* Ga<sub>4</sub>AlIn<sub>5</sub>P<sub>4</sub>Sb<sub>6</sub> (Cm, monoclinic): PBEsol Ga<sub>2</sub>Al<sub>3</sub>P<sub>2</sub>Sb<sub>3</sub>–Ga<sub>2</sub>In<sub>3</sub>P<sub>2</sub>Sb<sub>3</sub> mixing energy (R3m endmembers as reference) -0.603 meV atom⁻¹